Simulation summary

When the reaction C2H2* → 2 CH* on Al/Co-terminated CoAl(110) precovered with 4.4 CO per nm² (0.91 nm² cell) is calculated with harmonic transition-state theory on RPBE//rev-vdW-DF2 (remark: any barrier to entering the layer is left out), the log10 of the reactive sticking coefficient at 300 °C, neglecting site blocking by the layer is -1.6.

When the reaction SiH3N(CH3)2* → N(CH3)2* + SiH3* on Ni/Si-terminated NiSi(111) precovered with 1.9 (EtCp) per nm² (1.54 nm² cell) is calculated with harmonic transition-state theory on optB88-vdW//rev-vdW-DF2 (remark: the same calculation in rev-vdW-DF2 missed its lab check on clean surfaces' barriers; any barrier to entering the layer is left out; may be too fast, as any rise to the separated fragments isn't counted), the log10 of the reactive sticking coefficient at 300 °C, neglecting site blocking by the layer is -1.7.

We ran harmonic transition-state theory on r²SCAN+rVV10//rev-vdW-DF2 on the reaction Ru(C2H5)Cp(CO)2* → Ru(cyclo[CCHCHCHCH])(C2H5)(CO)2* + H* on Ru(0001) precovered with 3.1 C2H5 per nm² (1.59 nm² cell) (remark: the same calculation in rev-vdW-DF2 missed its lab check on clean surfaces' barriers; any barrier to entering the layer is left out; may be too fast, as any rise to the separated fragments isn't counted) and found that its log10 of the reactive sticking coefficient at 300 °C, neglecting site blocking by the layer is 0.0.

We ran harmonic transition-state theory on RPBE//rev-vdW-DF2 on the reaction Rh(hfac)(CO)2* → Rh(CO)2* + hfac* on Rh(111) precovered with 23.5 B per nm² (1.57 nm² cell, hfac: hexafluoroacetylacetonate) (remark: the layer has a lower arrangement that the search missed; the saddle has no imaginary mode on a rigid slab; the surface itself rearranges; the search may have missed a lower arrangement of the layer; DFT didn't follow the whole path; an earlier saddle may be higher; may be too fast, as any rise to the separated fragments isn't counted) and found that its log10 of the reactive uptake coefficient per gas-surface collision at T = 300 °C is -5.3.

We ran harmonic transition-state theory on optB88-vdW//rev-vdW-DF2 on the reaction Si3H8* → SiH3SiH2* + SiH3* on Ru/Si-terminated CsCl-type RuSi(110) precovered with 3.1 PF3 per nm² (0.97 nm² cell) (remark: the same calculation in rev-vdW-DF2 missed its lab check on clean surfaces' barriers; the saddle has no imaginary mode on a rigid slab; the barrier may be too low, as DFT didn't follow the whole path) and found that its log10 of the reactive sticking coefficient at 300 °C, neglecting site blocking by the layer is 0.0.

We ran harmonic transition-state theory on rev-vdW-DF2 on the reaction Al(CH3CH(CH2)CH3)2(Me-amd)* → Al(CH3CH(CH2)CH3)2* + Me-amd* on Al-terminated θ-CuAl2(001) (Me-amd: N,N'-dimethylacetamidinate) (remark: this method missed its lab check on barriers; the path may rise further; only an estimate, as no saddle converged) and found that its log10 of the reactive uptake coefficient per gas-surface collision at T = 300 °C is -0.6.

When Mo(C6H6)(CO)3* → Mo(CO)3* + C6H6* on NH/Mo(110) (NH precoverage = 9.1 nm⁻²) (1.75 nm² cell) is calculated with harmonic transition-state theory on r²SCAN+rVV10//rev-vdW-DF2 (remark: the same calculation in rev-vdW-DF2 missed its lab check on clean surfaces' barriers; counts from the reactant's rearranged layer; the top may be too high, as its layer is in a higher form than the reactant's; only an estimate, as no saddle converged; may be too fast, as any rise to the separated fragments isn't counted), the log10 of the reactive sticking coefficient at 300 °C, neglecting site blocking by the layer is 0.0.

When the reaction Ir(MeCp)(chd)* → Ir(cyclo[C(CH2)CHCHCHCH])(chd)* + H* on Ir(211) precovered with 7.7 NH per nm² (1.82 nm² cell, chd: 1,3-cyclohexadiene) is calculated with harmonic transition-state theory on r²SCAN+rVV10//rev-vdW-DF2 (remark: the same calculation in rev-vdW-DF2 missed its lab check on clean surfaces' barriers; may be too fast, as any rise to the separated fragments isn't counted), the log10 of the reactive sticking coefficient at 300 °C, neglecting site blocking by the layer is 0.0.